DFT results

Crystal & Space group & Functional & Result \\
\hline
W2ReRh3 & Pmma & r²SCAN & r.m.s. velocity on the Fermi surface 5.62 10⁵ m/s \\
L12 ScIr3 & Pm-3m & r²SCAN & r.m.s. velocity on the Fermi surface 4.48 10⁵ m/s; plasma frequency ωp along a 6.22 eV; plasma frequency ωp along b 6.22 eV; plasma frequency for light polarized along c 6.22 eV \\
L12 LuAl3 & - & r²SCAN & r.m.s. velocity on the Fermi surface 10.17 10⁵ m/s; plasma frequency ωp along a 6.31 eV; plasma frequency ωp along b 6.31 eV; plasma frequency for light polarized along c 6.31 eV \\
intermetallic MnAl2 & C2/c, No. 15 & r²SCAN & r.m.s. velocity on the Fermi surface 3.82 10⁵ m/s; plasma frequency ωp along a 3.03 eV; plasma frequency ωp along b 2.28 eV; plasma frequency for light polarized along c 3.21 eV \\
intermetallic MnFe3Co4 & R-3m, No. 166 & r²SCAN & r.m.s. velocity on the Fermi surface 4.50 10⁵ m/s; plasma frequency ωp along a 5.87 eV; plasma frequency ωp along b 5.87 eV; plasma frequency for light polarized along c 5.94 eV \\
intermetallic LuHfCuAl3 & R3m, No. 160 & r²SCAN & r.m.s. velocity on the Fermi surface 4.44 10⁵ m/s; plasma frequency ωp along a 4.14 eV; plasma frequency ωp along b 4.14 eV; plasma frequency for light polarized along c 4.38 eV \\
Ta3Co2Ni4 & I4/mmm & r²SCAN & r.m.s. velocity on the Fermi surface 2.86 10⁵ m/s; plasma frequency ωp along a 3.35 eV; plasma frequency ωp along b 3.35 eV; plasma frequency for light polarized along c 1.97 eV \\
intermetallic BaAl4 & Cmcm, No. 63 & r²SCAN & r.m.s. velocity on the Fermi surface 5.39 10⁵ m/s; plasma frequency ωp along a 3.29 eV; plasma frequency ωp along b 1.90 eV; plasma frequency for light polarized along c 1.92 eV \\
Ta2Co3Ge & P63/mmc & r²SCAN & r.m.s. velocity on the Fermi surface 1.56 10⁵ m/s; plasma frequency ωp along a 2.20 eV; plasma frequency ωp along b 2.20 eV; plasma frequency for light polarized along c 1.99 eV \\
hexagonal Laves phase MoBe2 & - & r²SCAN & r.m.s. velocity on the Fermi surface 4.12 10⁵ m/s; plasma frequency ωp along a 3.37 eV; plasma frequency ωp along b 3.37 eV; plasma frequency for light polarized along c 4.51 eV \\
Ru2Si (ruthenium silicide) & P-62m, No. 189 & r²SCAN & r.m.s. velocity on the Fermi surface 2.21 10⁵ m/s; plasma frequency ωp along a 1.99 eV; plasma frequency ωp along b 1.99 eV; plasma frequency for light polarized along c 2.95 eV \\
L12 ScAl3 & - & r²SCAN & r.m.s. velocity on the Fermi surface 8.86 10⁵ m/s; plasma frequency ωp along a 5.94 eV; plasma frequency ωp along b 5.94 eV; plasma frequency for light polarized along c 5.94 eV \\
intermetallic VFeCo2 & P4/mmm, No. 123 & r²SCAN & r.m.s. velocity on the Fermi surface 3.61 10⁵ m/s; plasma frequency ωp along a 5.05 eV; plasma frequency ωp along b 5.05 eV; plasma frequency for light polarized along c 4.21 eV \\
intermetallic Hf2NiAl3 & R-3m, No. 166 & r²SCAN & r.m.s. velocity on the Fermi surface 3.33 10⁵ m/s; plasma frequency ωp along a 2.56 eV; plasma frequency ωp along b 2.56 eV; plasma frequency for light polarized along c 1.77 eV \\
YCo2Si2 (yttrium cobalt silicide) & I4/mmm, No. 139 & r²SCAN & r.m.s. velocity on the Fermi surface 4.68 10⁵ m/s; plasma frequency ωp along a 3.47 eV; plasma frequency ωp along b 3.47 eV; plasma frequency for light polarized along c 5.08 eV \\
intermetallic Hf2MnAl3 & R-3m, No. 166 & r²SCAN & r.m.s. velocity on the Fermi surface 2.15 10⁵ m/s; plasma frequency ωp along a 1.89 eV; plasma frequency ωp along b 1.89 eV; plasma frequency for light polarized along c 2.80 eV \\
CsCl-type ScCo & - & r²SCAN & r.m.s. velocity on the Fermi surface 5.12 10⁵ m/s; plasma frequency ωp along a 3.52 eV; plasma frequency ωp along b 3.52 eV; plasma frequency for light polarized along c 3.52 eV \\
TaV3Ru6 & P21/m & r²SCAN & r.m.s. velocity on the Fermi surface 2.63 10⁵ m/s; plasma frequency ωp along a 2.11 eV; plasma frequency ωp along b 3.12 eV; plasma frequency for light polarized along c 2.51 eV \\
Ni2Si & P-62m & r²SCAN & r.m.s. velocity on the Fermi surface 4.69 10⁵ m/s; plasma frequency ωp along a 3.57 eV; plasma frequency ωp along b 3.57 eV; plasma frequency for light polarized along c 4.80 eV \\
intermetallic TaNi & P4/nmm, No. 129 & r²SCAN & r.m.s. velocity on the Fermi surface 4.95 10⁵ m/s; plasma frequency ωp along a 5.27 eV; plasma frequency ωp along b 5.27 eV; plasma frequency for light polarized along c 3.88 eV \\
intermetallic Ta2OsAl3 & P63/mmc, No. 194 & r²SCAN & r.m.s. velocity on the Fermi surface 3.59 10⁵ m/s; plasma frequency ωp along a 3.44 eV; plasma frequency ωp along b 3.44 eV; plasma frequency for light polarized along c 3.58 eV \\
intermetallic Hf2CuAl3 & P63/mmc, No. 194 & r²SCAN & r.m.s. velocity on the Fermi surface 3.71 10⁵ m/s; plasma frequency ωp along a 2.91 eV; plasma frequency ωp along b 2.91 eV; plasma frequency for light polarized along c 4.21 eV \\
Zr2FeAl3 & R-3m & r²SCAN & r.m.s. velocity on the Fermi surface 3.29 10⁵ m/s; plasma frequency ωp along a 3.16 eV; plasma frequency ωp along b 3.16 eV; plasma frequency for light polarized along c 4.22 eV \\
LaNi2Ir3 & Amm2 & r²SCAN & r.m.s. velocity on the Fermi surface 2.94 10⁵ m/s; plasma frequency ωp along a 3.53 eV; plasma frequency ωp along b 3.91 eV; plasma frequency for light polarized along c 3.67 eV \\